| formula | symmetry | case | functional | remark | result |
|---|---|---|---|---|---|
| Bi₃SbSe₆ | R3m, No. 160 | - | LDA | without LO-TO splitting | highest zone-center phonon 197 cm⁻¹ |
| CsKPb₂I₆ | P4/mmm, No. 123 | - | PBE0 | - | computed band gap 2.58 eV |
| TiPtPd₂Si₄ | Pm, No. 6 | - | PET-OMAD-S (machine-learned potential) | - | bulk modulus 157 GPa |
| δ-Ni₃Sb | - | +2% strain along the [001] axis, no transverse cell relaxation | PET-OMAD-S (machine-learned potential) | - | energy relative to the unstrained cell 3.572 meV/atom; uniaxial stress, positive in tension 4.476 GPa |
| Ir3Pb | Pm-3m | - | r2SCAN | - | formation energy 0.45 eV per atom |
| MnCoNi₆ | P4/mmm, No. 123 | - | PET-OMat-S (machine-learned potential) | - | formation energy -0.05 eV per atom |
| Nd₂CuO₄ | I4/mmm, No. 139 | uniaxial strain ∥ [100]: +1.5% | PET-OMat-S (machine-learned potential) | - | energy relative to the unstrained cell 1.383 meV/atom; uniaxial stress, positive in tension 2.081 GPa |
| Hg2TeS | P-4m2 | on the lattice of Cd2TeS | PBE | without LO-TO splitting | highest zone-center phonon 204 cm⁻¹ |
| Hf₂ZrC₃ | Immm, No. 71 | - | PBE | doubtful: it includes the strain energy of another functional's geometry | formation energy -0.96 eV per atom |
| SiGa | I4̄m2, No. 119 | - | r2SCAN+rVV10 | - | density of states within about 0.2 eV of the Fermi level 0.393 states/eV per atom; mean Fermi velocity 12.23 10⁵ m/s |
| Nb₂HfCN₂ | I4/mmm, No. 139 | - | PBE | - | density of states within about 0.2 eV of the Fermi level 0.424 states/eV per atom |
| SrCaHf2O6 | P4/mmm | - | r2SCAN | - | computed smallest direct gap 4.335 eV |
| ZrMo₃Fe₃Ge₆ | Cmm2, No. 35 | - | rSCAN | not the ground state; doubtful: it includes the strain energy of another functional's geometry | formation energy -0.19 eV per atom |
| In₃AlN₄ | Cm, No. 8 | +0.75% isotropic strain within the (001) plane | r2SCAN | - | computed smallest direct gap 0.734 eV |
| WMo₃N₄ | P6̄m2, No. 187 | - | PET-OMat-S (machine-learned potential) | - | shear modulus (Hill average) 201.4 GPa; Young's modulus (Hill average) 509.5 GPa; elastic constant C11 594.5 GPa; elastic constant C12 242.7 GPa; elastic constant C13 213.9 GPa; elastic constant C33 730.1 GPa |
| MnBi₂Te₄ | - | free-standing 2D crystal | HSE06 | - | computed band gap 1.47 eV |